With rVV10, we obtain for YFI2 (space group P63/mmc, hexagonal) (-3% biaxial strain in the (11-20) plane) an atomic volume of 27.2 Å³/atom.
With DFT (PBEsol), we obtain for B2PSb (space group R3m, rhombohedral) (at 4 GPa) an atomic volume of 14.2 Å³/atom.
Calculations on BaTiRuAs2 (space group I-4m2, tetragonal) with mBEEF yield an atomic volume of 21.8 Å³/atom.
With vdW-DF-cx, we obtain for RhNiZn2 (space group P4/mmm, tetragonal) an atomic volume of 12.5 Å³/atom.
With DFT (PBEsol), we obtain for Nb3MoRu2 (space group P4/mmm, tetragonal) an atomic volume of 15.8 Å³/atom.
With r2SCAN+SOC, we obtain for SrMgPt2Si2 (space group P-3m1, trigonal) an atomic volume of 19.2 Å³/atom.
Calculations on ZrPdSi (space group P-6m2) with r2SCAN meta-GGA yield an atomic volume of 16.7 Å³/atom.
Calculations on Au3Cu5 (space group Cmmm) (at 12 GPa) with HSE06 hybrid DFT yield an atomic volume of 13.2 Å³/atom.